Calculated properties

compound	space group	functional	magnetic moment [μ_B/atom]
AlYLaSi	Amm2, orthorhombic	r2SCAN	0.14
Sc2Zr	Cmcm	r2SCAN	0.20
Mn3TeO8	Cmc21, orthorhombic	r2SCAN+U	0.00
Ir6FeMn	P4/mmm, tetragonal	r2SCAN	0.09